Simulation summary

formula; space group; system; functional; remark; result
Ti2CN; I41/amd; substitutional iridium impurity at the carbon site (Ir_C), alloy with an ordered atomic arrangement; RPBE on r2SCAN geometries; not checked against measurements; Ir impurity formation energy, referenced to bulk Ir and diamond 5.66 eV
gallium zinc oxide (amorphous, 1 Ga per 2 Zn); -; "Zn atom (bonded to 5 O; 3.94 Å from the defect) at an O vacancy (charge 0; the missing O was bonded to 1 Ga and 3 Zn; nearest metals Ga at 1.4 Å, Zn at 1.6 Å, Zn at 2.2 Å, Zn at 2.3 Å and Zn at 3.2 Å)"; LAK on r2SCAN geometries; "such values missed their lab check; a learned potential made the glass"; ⁶⁷Zn C_Q 26.6 MHz
uncovered (0001) face of ruthenium; -; "band of the skeletal bend at W bonded to five F and three Ru (mixed with the Ru-F stretch of F bonded to Ru and W; the lower in wavenumber of 2 such; one mode per cell) at the reacting site after the step WF6 → WF5* + F*, lateral cell size 1.0 nm²"; r2SCAN+rVV10; the product may have lower forms; relative weight of the specified vibration in the band 41 %
CH3OH adsorbed on Mo(321) precovered with 2.4 (Cp) per nm²; -; 1.67 nm² cell; r2SCAN+rVV10//rev-vdW-DF2; "the same calculation in rev-vdW-DF2 missed its lab check on clean surfaces; the layer has a lower arrangement that the search missed; the clean surface's cell may differ in width"; adsorption energy relative to that on the clean surface (positive = destabilized) 0.45 eV
rock salt ZnO with Si on 4.17% of the cation sites and compensating vacancies on 4.17% of the cation sites; -; stress-free, one quasi-random Zn44Si2O48 cell; HSE06 on r2SCAN+rVV10 geometries; the same calculation in r2SCAN+rVV10 missed its lab check; E − E_wz 216.2 meV per formula unit
wurtzite GaN with 4.17% Be and 4.17% Hf on the cation sublattice; -; zero pressure, one Ga44Be2Hf2N48 SQS; LDA; the same calculation in r2SCAN+rVV10 missed its lab check; "ordinary component of the high-frequency dielectric tensor, E ⊥ c 5.74; high-frequency dielectric constant parallel to the c axis 5.93"
gas-phase addition of HCOOH to WO2Cl2 to form WO(HCOO)(OH)Cl2; -; -; transition-state theory with Eckart tunneling on PBE0-D3(BJ)//ωB97X-D3(BJ); "not checked against measurements; part of the path wasn't followed, so the barrier may be higher; overstated, as the saddle lies below the reactants; may be far slower at low pressure"; "base-10 logarithm of the limiting high-pressure rate constant k_∞ in cm³ molecule⁻¹ s⁻¹ at 100 °C -11.2; base-10 logarithm of the limiting high-pressure rate constant k_∞ in cm³ molecule⁻¹ s⁻¹ at 200 °C -12.1; base-10 logarithm of the limiting high-pressure rate constant k_∞ in cm³ molecule⁻¹ s⁻¹ at 300 °C -12.6; base-10 logarithm of the limiting high-pressure rate constant k_∞ in cm³ molecule⁻¹ s⁻¹ at 400 °C -13.0"
α-cristobalite SiO2(101) with 4.9 single silanols per nm²; -; "band of the Si-O stretch of OH bonded to Si (mixed with the motion of the slab's own bonds; the lower in wavenumber of 2 such; 2 modes per cell) at the reacting site after the step O-SiMe3* + SiCl4 → O-SiCl3* + SiMe3Cl (earlier: SiMe3(NMe2) binds at O-H and loses NMe2 as HNMe2), 1.6 nm² cell"; PBEsol; "not checked against measurements; the product may have lower forms"; IR intensity per cell with the field normal to the surface 100 km/mol